Ti2AlN (P63/mmc), H substituting for N, 1 in 8 by GGA-PBEsol -> density of states within about 0.4 eV of the Fermi energy 0.522 states/eV per atom
NaCl-type CuO by r²SCAN -> density of states within about 0.4 eV of the Fermi energy 0.711 states/eV per atom